Q: What does HSE06 give for In substituting for Ga in free-standing monolayer GaS (remark: such values missed their lab check)?
A: The transition level above valence band (0/-1) is 3.55 eV, the transition level below conduction band (0/-1) is -0.31 eV and the transition level relative to the vacuum level (0/-1) is -3.22 eV.

Q: What does HISS give for interstitial H in HfSiO4 (space group I41/amd) (net spin 0 μB at charge +1 and 1 μB at charge 0) (remark: one charge is never the lowest (negative U); this method missed its lab check)?
A: The transition level above valence band (+1/0) is 6.89 eV and the transition level below conduction band (+1/0) is 1.31 eV.

Q: What does G₀W₀@r2SCAN + r2SCAN relaxation energies give for arsenic incorporated on the boron sublattice in monoclinic Al$_7$BN$_8$ (space group Cm) (atomically ordered alloy) (remark: the host's gap may be too narrow; not converged with the cell's size; not checked against measurements)?
A: The transition level above valence band (+2/0) is 2.94 eV and the transition level above valence band (0/-2) is 4.30 eV.

Q: What does r2SCAN+rVV10 give for Sn_W–V_Se complex in free-standing monolayer 2H-WSe$_2$ (remark: such values missed their lab check)?
A: The transition level above valence band (+1/0) is 0.01 eV, the transition level below conduction band (+1/0) is 1.69 eV, the transition level relative to the vacuum level (+1/0) is -5.33 eV, the transition level above valence band (0/-1) is 0.86 eV, the transition level below conduction band (0/-1) is 0.84 eV and the transition level relative to the vacuum level (0/-1) is -4.48 eV.

Task: estimate the DD-RSH-CAM result for Cl on S's site in 2H-MoS2 (space group P63/mmc) (remark: a charge may not be stable; this method missed its lab check).
Answer: transition level above valence band (0/-1) 1.40 eV and transition level below conduction band (0/-1) 0.06 eV

Q: What does DD-r2SCAN give for hydrogen at an interstitial site neighboring magnesium incorporated on the aluminum sublattice in AlN (aluminium nitride) (lowest formation energy configuration for each q) (remark: not checked against measurements)?
A: The transition level above valence band (+1/0) is 0.59 eV, the pressure coefficient of the transition level's height above the valence band (+1/0) is -5 meV/GPa and the pressure coefficient of the transition level's depth below the conduction band (+1/0) is 49 meV/GPa.

Q: What does G₀W₀@r2SCAN + r2SCAN relaxation energies give for zirconium incorporated on the carbon sublattice in 3C-carborundum (space group F$\bar{4}$3m) (remark: less sure for a partly filled d or f shell; not converged with the cell's size; not checked against measurements)?
A: The transition level above valence band (+2/+1) is 1.43 eV and the transition level above valence band (+1/0) is 1.83 eV.

Q: What does DD-RSH-CAM give for silver at an interstitial site in anatase titanium(IV) oxide (space group I4$_1$/amd) (remark: a lower state may be missing; less sure for a partly filled d or f shell; this method missed its lab check)?
A: The transition level above valence band (+3/+2) is 2.02 eV, the transition level below conduction band (+3/+2) is 2.64 eV, the transition level above valence band (+2/+1) is 2.51 eV and the transition level below conduction band (+2/+1) is 2.15 eV.

Task: estimate the r²SCAN result for rhodium at an interstitial site in beta-trisilicon tetranitride (space group P6$_3$/m) (lowest formation energy configuration for each q) (remark: not checked against measurements).
Answer: transition level above valence band (+1/0) 2.52 eV, pressure coefficient of the transition level's height above the valence band (+1/0) 1 meV/GPa and pressure coefficient of the transition level's depth below the conduction band (+1/0) 13 meV/GPa

Q: What does HSE06 give for cobalt at an interstitial site in monoclinic hafnium(IV) oxide (space group P2$_1$/c) (remark: a lower state may be missing; less sure for a partly filled d or f shell; the host's gap may be too narrow; this method missed its lab check)?
A: The transition level above valence band (0/-1) is 5.10 eV and the transition level below conduction band (0/-1) is 0.58 eV.

Q: What does HSE06 give for interstitial W in ferroelectric LiTaO3 (space group R3c) (remark: a lower state may be missing; spin-orbit coupling matters here, and is left out; less sure for a partly filled d or f shell; a charge may not be stable; the host's gap is unsure; the guest may have taken a host atom's site; this method missed its lab check)?
A: The transition level above valence band (+3/+2) is 4.23 eV, the transition level below conduction band (+3/+2) is 1.26 eV, the transition level above valence band (+2/+1) is 4.45 eV and the transition level below conduction band (+2/+1) is 1.04 eV.

Task: estimate the r2SCAN+rVV10 with HSE06 band edges result for tungsten at an interstitial site in trigonal tellurium (remark: an unsure finite-size correction; a lower state may be missing; spin-orbit coupling matters here, and is left out; less sure for a partly filled d or f shell; a charge may not be stable; this method missed its lab check).
Answer: transition level above valence band (0/-1) 0.60 eV and transition level below conduction band (0/-1) 0.01 eV

Q: What does HSE06 give for lanthanum incorporated on the zirconium sublattice in tetragonal ZrSiO$_4$ (zirconium(IV) silicate) (space group I4$_1$/amd) (lowest formation energy configuration for each q) (remark: not checked against measurements)?
A: The transition level above valence band (0/-1) is 0.47 eV, the pressure coefficient of the transition level's height above the valence band (0/-1) is -3 meV/GPa and the pressure coefficient of the transition level's depth below the conduction band (0/-1) is 31 meV/GPa.

Q: What does DD-RSH-CAM give for Se on O's site in α-quartz SiO2 (space group P3221) (remark: the host's gap may be too wide)?
A: The transition level above valence band (+1/0) is 4.03 eV and the transition level below conduction band (+1/0) is 6.89 eV.

Q: What does DD-r2SCAN give for F on O's site next to Li on Zn's site in InGaZnO4 (space group P2/m) (with its cations ordered, in its lowest form at each charge) (remark: not checked against measurements)?
A: The transition level above valence band (+1/0) is 0.76 eV, the pressure coefficient of the transition level's height above the valence band (+1/0) is -23 meV/GPa and the pressure coefficient of the transition level's depth below the conduction band (+1/0) is 46 meV/GPa.

Q: What does HSE06 give for silicon incorporated on the lanthanum sublattice neighboring fluorine incorporated on the oxygen sublattice in A-lanthanum sesquioxide (lowest formation energy configuration for each q) (remark: its two charges lie on unlike sites or axes; not checked against measurements)?
A: The transition level above valence band (+2/0) is 4.60 eV, the pressure coefficient of the transition level's height above the valence band (+2/0) is 13 meV/GPa and the pressure coefficient of the transition level's depth below the conduction band (+2/0) is -8 meV/GPa.

Q: What does r²SCAN give for an Ga atom inserted into amorphous Si$_2$N$_2$O (most stable site in each amorphous cell, cell-averaged) (remark: not checked against measurements; a learned potential made the glass; the guest binds to a flaw of the glass in some cells; inside a band)?
A: The transition level above valence band (+3/+1) is -0.07 eV.

Task: estimate the DD-RSH-CAM result for zirconium incorporated on the yttrium sublattice in cubic yttrium sesquioxide (8a site, CN = 6 (O), d$_{avg}$ = 2.28 Å) (remark: less sure for a partly filled d or f shell; a lower state may be missing; the host's gap may be too wide; this method missed its lab check).
Answer: transition level above valence band (+1/0) 6.12 eV and transition level below conduction band (+1/0) 0.96 eV

Q: What does HSE06 give for a lone Ti adatom on free-standing Cairo-pentagonal monolayer PdSe$_2$ (remark: such values missed their lab check)?
A: The transition level above valence band (+1/0) is 0.61 eV, the transition level below conduction band (+1/0) is 1.60 eV, the transition level relative to the vacuum level (+1/0) is -5.37 eV, the transition level above valence band (0/-1) is 1.61 eV, the transition level below conduction band (0/-1) is 0.60 eV and the transition level relative to the vacuum level (0/-1) is -4.37 eV.

Q: What does HSE06 give for Si-for-S substitution in a freestanding 1T-phase SnS$_2$ monolayer (remark: the same atoms are lower as another defect; such values missed their lab check)?
A: The transition level above valence band (0/-1) is 2.24 eV, the transition level below conduction band (0/-1) is 0.28 eV and the transition level relative to the vacuum level (0/-1) is -5.20 eV.

Q: What does DD-r2SCAN give for a vacant oxygen site neighboring fluorine incorporated on the oxygen sublattice in monoclinic zirconium(IV) oxide (lowest formation energy configuration for each q) (remark: its two charges lie on unlike sites or axes; not checked against measurements)?
A: The transition level above valence band (+1/0) is 5.12 eV, the pressure coefficient of the transition level's height above the valence band (+1/0) is 10 meV/GPa and the pressure coefficient of the transition level's depth below the conduction band (+1/0) is -8 meV/GPa.

Task: estimate the HSE06 result for Cu on Mg's site in MgO (space group Fm-3m) (in its lowest form at each charge) (remark: not checked against measurements).
Answer: transition level above valence band (+1/0) 1.39 eV, pressure coefficient of the transition level's height above the valence band (+1/0) 11 meV/GPa and pressure coefficient of the transition level's depth below the conduction band (+1/0) 54 meV/GPa

Task: estimate the rev-vdW-DF2 result for Ta on W's site beside an adatom of H in free-standing monolayer 2H-WS2 (remark: the same atoms are lower as another defect; such values missed their lab check).
Answer: transition level above valence band (0/-1) 1.98 eV, transition level below conduction band (0/-1) -0.12 eV and transition level relative to the vacuum level (0/-1) -3.95 eV

Task: estimate the HSE06 result for Pd on Ge's site in zinc-blende GeSi (space group F-43m) (remark: less sure for a partly filled d or f shell; a charge may not be stable).
Answer: transition level above valence band (-1/-2) 1.00 eV and transition level below conduction band (-1/-2) 0.09 eV